compound & case & theory & remark & result \\
\hline
amorphous ZrO2 on amorphous Al2O3 & Al atom (bonded to 4 O at 1.81 to 1.97 Å; 1.6 Å from the defect's centre; 2.0 Å into the amorphous Al2O3 from the interface) at an O vacancy (charge 0; 0.3 Å into the amorphous Al2O3 from the interface) in a stack & HSE06 ΔSCF & atoms' shifts narrowly missed their lab check; one small model of the interface; the frozen core made Al's shifts 12% off in test molecules & core-level Al 2p binding-energy shift (relative to the same atom without the defect) -0.68 eV \\
orthorhombic-phase (100) Hf$_{0.5}$Zr$_{0.5}$O$_2$ on top of a-Al$_2$O$_3$ & Al atom (bonded to 1 H at 1.69 Å and 4 O at 1.84 to 1.92 Å; bonded to the added H; 3.6 Å into the amorphous Al2O3 from the interface) at interstitial H (charge -1; 2.3 Å into the amorphous Al2O3 from the interface) in a stack & HSE06 ΔSCF & atoms' shifts narrowly missed their lab check; one small model of the interface; the alloy is an ordered stand-in; includes a wider rearrangement of the stack; atoms move off their sites; the frozen core made Al's shifts 12% off in test molecules & core-level Al 2p binding-energy shift (relative to the mean line inside the amorphous Al2O3 without the defect) -0.51 eV \\